r²SCAN predicts that a Zn atom (bonded to 5 O; to 4 O without the defect; 2.69 Å from the defect) at interstitial H (charge -1; as a hydroxyl; nearest metals Zn at 2.3 Å, Ga at 2.4 Å, Zn at 2.6 Å, Ga at 2.7 Å and Zn at 2.7 Å) in amorphous InGaZnO4 (remark: not checked against measurements; a learned potential made the glass; the structure isn't a minimum in HSE06; it may ionize in a larger cell; metals trap two of the electrons, and in HSE06 such forms are almost never as stable as charge +1; includes a lasting rearrangement of the glass; without the cell's charged background, about 0.2 eV higher per unit of positive charge; with the core hole its sign may differ) has a Zn 1s binding energy shift in the initial-state approximation, relative to the Zn mean in the pristine film of 0.01 eV and an initial-state contribution to the Zn 1s binding energy shift, referenced to the same atom with no defect present of -0.20 eV.